Calculated properties

crystal; symmetry; case; functional; result
TiMo3Te8; #6; -; r2SCAN+D3(BJ); "lattice constant a 6.472 Å; lattice constant b 3.502 Å; lattice constant c 13.41 Å; β of the conventional cell 93.75 °"
Sc2Ge2S5; -; nanosheet; WC; "computed widest gap near the Fermi level 1.023 eV; computed gap between filled and empty levels 1.023 eV"